CrNbS₄ (space group P6̄m2) ((0001) plane strained biaxially by +1.2%) was studied in rVV10 (remark: doubtful), where its out-of-plane strain ε_⊥ for the (0001) orientation equals -0.473 %.
ordered Hf₀.₅Zr₀.₅Se₂ (space group P3̄m1) ((0001) plane strained biaxially by +1.5%) was studied in PBE+D3(BJ), where its out-of-plane strain ε_⊥ for the (0001) orientation equals -0.609 %.
Nb7Co6 (space group R-3m) (-1% biaxial strain in the (0001) plane) was studied in DFT (PBEsol), where its out-of-plane strain ε_⊥ for the (0001) orientation equals 0.839 %.
Within DFT (PBE), Bi₂Te (space group P3̄m1) ((0001) plane strained biaxially by +1.5%) is found to have an out-of-plane strain ε_⊥ for the (0001) orientation of -1.859 %.